DFT results

formula  symmetry  case  method  remark  strain normal to the (001) plane [%]
CdHgSe2 (cadmium mercury selenide)  #115  -0.5% biaxial strain in the (001) plane  DFT (PBEsol)  -  0.746
Cs2HgGeBr6  #123  -1% biaxial strain in the (001) plane  DFT (PBEsol)  -  0.753
Li6SiWTe8  P-42m  -0.8% biaxial strain in the (001) plane  DFT (PBE)  -  0.211
Sc3Ga2N5  I4/mmm  -2.4% biaxial strain in the (001) plane  DFT (PBE)  -  2.024
Zn3SiO5  #129  +1% biaxial strain in the (001) plane  DFT (PBE)  -  -1.034
GeSiC2  #115  -0.75% biaxial strain in the (001) plane  DFT (PBE)  -  0.484
Mg6CdFeO8 (magnesium cadmium iron oxide)  #123  +1% biaxial strain in the (001) plane  DFT (PBE)  -  -0.832
Pb4SnSe5 (lead tin selenide)  #139  +1.6% biaxial strain in the (001) plane  DFT (PBEsol)  -  -0.250
MnRuCo2Pt2Ni2  #123  -3.6% biaxial strain in the (001) plane  DFT (PBE)  -  4.406
Pb2TiSnO6 (lead titanium tin oxide)  #107  -0.8% biaxial strain in the (001) plane  r2SCAN meta-GGA  -  0.924
L10 NiFe  -  -3% biaxial strain in the (001) plane  DFT (PBEsol)  -  2.889
tungsten triselenide (WSe3)  #127  +0.75% biaxial strain in the (001) plane  PBE+D3(BJ)  -  -0.318
Cu6TaVSe8 (copper tantalum vanadium selenide)  #115  -2% biaxial strain in the (001) plane  DFT (PBEsol)  -  0.945
Na2La2Si3O10  #139  -1.6% biaxial strain in the (001) plane  r2SCAN meta-GGA  -  1.401
FeCu3  P4/mmm  -1.2% biaxial strain in the (001) plane  DFT (PBEsol)  -  1.597
fresnoite (Ba2TiSi2O8)  -  +4.5% biaxial strain in the (001) plane  r2SCAN meta-GGA  -  -4.452
CuMnSb  I-4m2  -2% biaxial strain in the (001) plane  DFT (PBE)  -  2.646
Mn3Co3Pt2  P4mm  +2% biaxial strain in the (001) plane  DFT (PBE)  not the ground state  -2.692
AgCuGa2Se4 (silver copper gallium selenide)  #82  +1% biaxial strain in the (001) plane  DFT (PBE)  -  -1.256
SnSiTe  #129  +1.6% biaxial strain in the (001) plane  r2SCAN+rVV10  -  -1.444
rutile MgF2  P42/mnm  -1% biaxial strain in the (001) plane  DFT (PBE)  -  0.637
Ti2Ru3RhAl2  P4/mmm  +1% biaxial strain in the (001) plane  r2SCAN meta-GGA  -  -0.597
Sr2TiNbO6 (strontium titanium niobium oxide)  #123  +2.25% biaxial strain in the (001) plane  DFT (PBE)  -  -1.161
BaSrMo2O6  P4/mmm  -2.4% biaxial strain in the (001) plane  DFT (PBEsol)  -  1.253